First-principles data

Compound, Space group, Case, Functional, Remark, Result, measured
orthorhombic La₂SiO₄Se, "Pbcm, no. 57", "interstitial H atom, in the growth regime where the defect forms most readily", r2SCAN with HSE06 band edges, further charges may be stable, "E_f(q = +1, EF = E_VBM) 0.05 eV; E_f(q = 0, EF = E_VBM) 2.71 eV; E_f(q = -1, EF = E_VBM) 3.76 eV", -
monoclinic La₆Ge₂PS₃, "C2/m, no. 12", "Ge and La on each other's sites, charge: 0", r2SCAN+rVV10, -, site-exchange energy for two neighboring atoms 7.25 eV, -
monoclinic Sn₂GeF₈, "C2/m, no. 12", "(100) surface plane, terminated by Sn over 3 F, from the bulk band edges", r2SCAN+rVV10, -, electron affinity 2.6 eV, -
tetragonal Cd₃BeTe₄, "I4̄2m, no. 121", "vacant Te site, in the growth regime where the defect forms most readily", r2SCAN+rVV10 with HSE06 band edges, -, "E_f(q = +2, EF = E_VBM) 0.46 eV; E_f(q = +1, EF = E_VBM) 1.52 eV; E_f(q = 0, EF = E_VBM) 1.64 eV; E_f(q = -1, EF = E_VBM) 3.49 eV; E_f(q = -2, EF = E_VBM) 5.12 eV; E_f(q = -3, EF = E_VBM) 7.84 eV", -
trigonal CaMg₂As₂, "P3̄m1, no. 164", Al-for-Mg substitution, r2SCAN with HSE06 band edges, -, (+1/0) thermodynamic transition level above the valence band edge 1.88 eV; (+1/0) thermodynamic transition level below the conduction band edge 0.03 eV, -
monoclinic FeCrTe₄, "P2/m, no. 10", -, r2SCAN+rVV10, -, E_exf per unit area 25.9 meV Å⁻²; E_exfol/atom 113 meV/atom; E_exf (unrelaxed layer) 32.7 meV Å⁻²; density of states D(EF) of the free-standing layer 0.45 per eV per atom; work function of the layer 5.12 eV, -
hexagonal ordered W₀.₇₅Mo₀.₂₅S₂, "P6̄m2, no. 187", -, r2SCAN+rVV10, -, nearest-neighbour Mo–S distance 2.40 angstrom; nearest-neighbour W–S distance 2.41 angstrom, -
orthorhombic Sr₂Al₂O₅, "Ima2, no. 46", "(110) surface plane, terminated by half a plane of Al over SrO, from the bulk band edges", DFT-HSE06, -, electron affinity 0.0 eV, -
(In₀.₁₀₄Ga₀.₈₉₆)₂O₃, "R3̄c, no. 167", random alloy, DFT-HSE06, -, "computed band gap with SOC 4.23 eV; computed smallest direct band-gap energy Eg,dir 4.55 eV; computed bandgap bowing coefficient b 2.06 eV", -
GeSi3O8, P3221, Ho on Ge's site, DFT-HSE06, 4f levels left out, (+3/+2) thermodynamic transition level above the valence band edge 0.96 eV; (+3/+2) thermodynamic transition level below the conduction band edge 6.01 eV, -
monoclinic HfO2, P21/c, Si on Hf's site next to interstitial Li, DFT-HSE06, -, total magnetisation (charge state +1) 0 μ_B; total magnetisation (charge state -1) 0 μ_B, -
cubic Tm₃PbC, "Pm3̄m, no. 221", "neutral vacant Pb site, in the lead-rich limit", DFT-r2SCAN, -, formation energy before geometry optimization 4.43 eV, -
monoclinic Y₄C₇, "P2₁/c, no. 14", -, DFT-r2SCAN, -, heat of formation -0.5 eV per atom, -
Ba2OTe, P4/nmm, "(001) surface, ending in Ba over Te", r2SCAN+rVV10, -, outward relaxation of surface Ba atoms relative to the slab center -0.04 angstrom, -
beta-Si3N4, P63/m, C on Si's site next to C on Si's site, DFT-r2SCAN, -, metastable (0/-1) thermodynamic transition level above the valence band edge 2.67 eV; metastable (-1/-2) thermodynamic transition level above the valence band edge 2.57 eV; metastable (-2/-3) thermodynamic transition level above the valence band edge 4.52 eV, -
KCaF3, Pnma, "S on F's site, site 8d at 0.21 0.54 0.71", DD-RSH-CAM, further charges may be stable, (0/-1) thermodynamic transition level above the valence band edge 8.17 eV; (0/-1) thermodynamic transition level below the conduction band edge 5.15 eV, -
γ-yttrium disilicate, "P2₁/c, no. 14", "(011) surface plane, terminated by YO over O", DFT-r2SCAN, -, E_surf 1.3 J m⁻², -
rhombohedral indium gallium zinc oxide, "R3m, no. 160", Pt-for-Zn substitution, r2SCAN with HSE06 band edges, further charges may be stable, unpaired electron count at charge +3 1; unpaired electron count at charge +2 2; unpaired electron count at charge +1 1; unpaired electron count at charge 0 0.00, -
CaSb2F8, C2/m, "(20-1) surface, ending in F over F and 2 F, from the bulk band edges", r2SCAN+rVV10, -, electron affinity 3.0 eV, -
bulk 2H-tungsten disulfide, "P6₃/mmc, no. 194", "Co diffusing interstitially, q = +1, unpaired electrons: 2", DFT-r2SCAN, -, migration barrier within the (0 0 1) plane 0.54 eV, -
monoclinic SnB₂S₄, "P2₁/c, no. 14", "(110) surface plane, terminated by SnB over SnS, from the bulk band edges", DFT-r2SCAN, -, electron affinity 3.4 eV, -
orthorhombic scandium vanadate, "Cmcm, no. 63", Sc on the vanadium site, r2SCAN with HSE06 band edges, -, (+4/+3) thermodynamic transition level above the valence band edge 0.18 eV; (+4/+3) thermodynamic transition level below the conduction band edge 4.45 eV, -
K3Al2As3, P21/m, interstitial K, r2SCAN+rVV10 with HSE06 band edges, -, (+1/0) thermodynamic transition level above the valence band edge 2.05 eV; (+1/0) thermodynamic transition level below the conduction band edge 0.04 eV, -
cubic Ta₃Zn₂N, "P4₁32, no. 213", "(100) surface plane, terminated by Zn over Ta", DFT-r2SCAN, -, workfunction 4.3 eV, -
akimotoite (MgSiO3), R-3, "(0001) surface, ending in Mg over 3 O, from the bulk band edges", DFT-r2SCAN, -, electron affinity -1.9 eV, -
monoclinic LaSbS₂Br₂, "P2₁/c, no. 14", "Te-for-Sb substitution, 4e site (0.23, 0.05, 0.96)", DFT-HSE06, -, (+1/0) thermodynamic transition level above the valence band edge 1.58 eV; (+1/0) thermodynamic transition level below the conduction band edge 1.41 eV; (0/-1) thermodynamic transition level above the valence band edge 1.74 eV; (0/-1) thermodynamic transition level below the conduction band edge 1.25 eV, -
tetragonal Sr₆Al₇O₁₆F, "I4̄2d, no. 122", "Cl-for-O substitution, crystallographic site 16e at (0.07, 0.19, 0.31), synthesis conditions most favoring the defect", r2SCAN with HSE06 band edges, -, E_form (EF at midgap) 1.06 eV, -
triclinic C₁₈H₂₀CuN₄O₆, "P1̄, no. 2", "(010) surface plane, terminated by H over O (out of COH), N, H, C, CH (out of COH), CH, C and C", r2SCAN+rVV10, -, E_surf 0.2 J m⁻², -
BiSb7Te12, C2/m, -, r2SCAN+rVV10, -, nearest-neighbour Sb–Te distance 2.98 angstrom; nearest-neighbour Bi–Te distance 3.07 angstrom, -
monoclinic RbBSe₃, "P2₁/c, no. 14", "Cl-for-Se substitution, 4e site (0.04, 0.69, 0.86)", DFT-HSE06, further charges may be stable, (+1/-1) thermodynamic transition level above the valence band edge 1.21 eV; (+1/-1) thermodynamic transition level below the conduction band edge 1.29 eV, -
MgGa4O7, C2/c, "Si on Ga's site, site 8f at 0.15 0.08 0.83", DFT-HSE06, -, (+1/0) thermodynamic transition level above the valence band edge 4.47 eV; (+1/0) thermodynamic transition level below the conduction band edge 0.04 eV, -
open-framework silicon (Si24), -, "N at a substitutional site, at (0, 0.03, 0.09), Wyckoff 8f", r2SCAN with HSE06 band edges, -, (+1/0) thermodynamic transition level above the valence band edge 0.65 eV; (+1/0) thermodynamic transition level below the conduction band edge 0.38 eV; (0/-1) thermodynamic transition level above the valence band edge 0.69 eV; (0/-1) thermodynamic transition level below the conduction band edge 0.34 eV, "Si (Fd-3m): defect level below the conduction band 0.045 eV (for N, donor, implanted nitrogen), defect level below the conduction band 0.045 eV (for N, donor, electrical)"